According to r2SCAN, a random substitutional alloy of Ta0.767Ti0.233C (Fm-3m, No. 225) has an enthalpy of mixing of -42.8 meV per atom, an interaction parameter Ω of -0.478 eV per shared site, a volumetric mass density of 12.33 g/cc and a unit-cell volume increase over the Vegard value of 0.3 %.
According to r2SCAN, a random substitutional alloy of YMgAl0.524Zn0.476 (P-62m, No. 189) has an enthalpy of mixing of 6.6 meV per atom, an interaction parameter Ω of 0.079 eV per shared site, a volumetric mass density of 3.78 g/cc and a unit-cell volume increase over the Vegard value of -0.3 %.